First-principles data

RhTeS2 (C2/m, monoclinic) was studied in HSE06, where its average volume per atom equals 21 Å^3/atom.
Cr3N (P-6m2, hexagonal) (in the unit cell of Co3N) was studied in PBEsol, where its DOS within ~0.2 eV of E_F equals 1.250 states/eV per atom and its Fermi-surface average of v_F equals 2.224 10⁵ m/s.